optB88-vdW//rev-vdW-DF2 run on AlH2I* → AlH2* + I* on Mo(110) (remark: this method puts whole depositions too far uphill; a bond is so stretched that an adsorbate may be little more than its pieces) finished: reaction energy (each species adsorbed separately) = -0.20 eV
optB88-vdW//rev-vdW-DF2 run on reaction Ni(iPr-dad)* → Ni* + iPr-dad* on Ni-terminated δ-Ni2Si(100) (axes b < a < c), iPr-dad: 1,4-diisopropyl-1,4-diazabutadiene (remark: this method puts whole depositions too far uphill) finished: reaction energy (each species adsorbed separately) = 0.07 eV
HSE06-D3(BJ)//r2SCAN+rVV10 run on amorphous WO3 slab with a surface OH density of 4.1 per nm², modeling the native oxide on tungsten, reaction MoCl5 → MoCl4* + Cl* at a full inhibitor layer of (dimethylamino)trimethylsilane (bound by SiMe3(NMe2) + H* → SiC3H9* + C2H7N; 2.7 per nm²), less one molecule per cell,, simulation cell cross-section 1.46 nm² (remark: not checked against measurements; one patch of a glass that a learned potential made) finished: reaction energy (from the separated reactants to the adsorbed products) = -1.03 eV
r2SCAN+rVV10 run on clean ruthenium (0001) surface, reaction [C2H2N3]H* + HfCp(NMe2)3 → [C2H2N3]Hf(C5H5)(NMe2)2* + HNMe2 (HfCp(NMe2)3 = (cyclopentadienyl)tris(dimethylamido)hafnium) at a full inhibitor layer of 1,2,4-triazole (bound by triazole → C2H3N3*; 3.8 per nm²), less one molecule per cell,, simulation cell cross-section 1.57 nm² (remark: not checked against measurements) finished: reaction energy (from the separated reactants to the adsorbed products) = -1.78 eV
r2SCAN on r2SCAN+rVV10 geometries run on amorphous hydrogenated silicon carbonitride (a-SiCN:H) containing 39 at.% hydrogen (Si36N22C28H54 model), reaction Si-C + HCl → Si-Cl + H-C of one molecule with one Si-C bond, at a representative 1.91 Å Si–C bond, with the attacked Si coordinated by 1 N and 3 C, and the leaving C by 4 Si at 99°, 102° and 108° to that bond (remark: the same calculation in r2SCAN+rVV10 missed its lab check on reaction energies; the glass is a bond-switching model; the molecule splits at another bond first) finished: reaction energy (from the free gas and the empty glass, negative if favourable) = 0.58 eV
rev-vdW-DF2//r2SCAN+rVV10 run on dimer-reconstructed Si(100)-(2×1) surface with each dimer atom capped by one H, etch step (*Si)2(*SiH)SiH + F2(g) → (*Si)2(*SiH)SiF + HF(g) (F2 replacing H), 1.18 nm^2 surface supercell (remark: not checked against measurements) finished: reaction energy (from the separated reactants to the separated products) = -6.41 eV, reaction energy (from the separated reactants to the adsorbed products, before desorption) = -6.75 eV, desorption energy of the gaseous product = 0.34 eV
optB88-vdW//r2SCAN+rVV10 run on clean tungsten (110) surface, reaction imidazole → C3H3N2* + H* (by C-H scission), simulation cell cross-section 1.13 nm² (remark: not checked against measurements) finished: reaction energy (from the separated reactants to the adsorbed products, with the surface annealed) = -2.54 eV
rev-vdW-DF2 run on CCCHO* → CHCC* + O* on Cu(111) (remark: not checked against measurements) finished: reaction energy (each species adsorbed separately) = 0.74 eV
optB88-vdW//rev-vdW-DF2 run on reaction of Al(CH3CH(CH2)CH3)2* with TaBr5* to form Al(CH3CH(CH2)CH3)2Br* and TaBr4* on Al-terminated Al3Ta(110) (remark: this method puts whole depositions too far uphill) finished: reaction energy (each species adsorbed separately) = -1.40 eV
optB88-vdW//rev-vdW-DF2 run on reaction Ir(EtCp)(CO)* → Ir(EtCp)* + CO* on Ir(111) (remark: this method puts whole depositions too far uphill) finished: reaction energy (each species adsorbed separately) = -0.29 eV
HSE06-D3(BJ)//r2SCAN+rVV10 run on clean α-Al2O3(0001) surface, etch step (*F)2(*O)3AlF → the surface without it + AlF3(g) (AlF3 leaving; once the site has reacted with 3 HF), 1.37 nm^2 surface supercell (remark: not checked against measurements; other bonds change too) finished: reaction energy (to the separated products) = 5.97 eV, desorption energy of the gaseous product = 4.74 eV
r2SCAN+rVV10 run on otherwise bare Si(001)-(2×1), reaction SiH2* → SiH* + H* (decomposition of an adsorbed fragment; the group's H moves to a surface Si atom that is bonded to its site) bridging neighbouring atoms of two dimers in one row (Ge and Ge), periodic surface cell, 2.36 nm² (remark: not checked against measurements; a state with two lone dangling bonds may have a lower, spin-polarized form) finished: reaction energy = 0.10 eV
optB88-vdW//rev-vdW-DF2 run on the reaction SiI2OCH3* → SiIOCH3* + I* on Si-terminated TaSi2(10-12) (remark: not checked against measurements; a pose with a barely broken bond is lower; the surface itself rearranges) finished: reaction energy (each species adsorbed separately) = -0.32 eV
optB88-vdW//rev-vdW-DF2 run on surface step cyclo[CH(SiI3)CHCHCHCH]* → (Cp)* + SiI3* on the Si-terminated C54-TiSi2(111) surface (remark: not checked against measurements; the surface itself rearranges) finished: reaction energy (each species adsorbed separately) = -0.93 eV
RPBE//rev-vdW-DF2 run on the reaction cyclo[C(CHC)CHCHCHCH]* → CHCHCHC(CH)CHC* on Rh(111) (remark: not checked against measurements) finished: reaction energy (each species adsorbed separately) = 0.67 eV
r2SCAN+rVV10 run on otherwise clean Ge(001)-2×1, reaction Cl* + H* → HCl(g) (recombinative desorption) at the two atoms of one dimer (Ge-Cl and Sn-H), 2.56 nm² cell (remark: not checked against measurements) finished: reaction energy (to the separated products) = 1.56 eV, reaction energy (to the adsorbed products, before desorption) = 1.26 eV, desorption energy of the gaseous product = 0.30 eV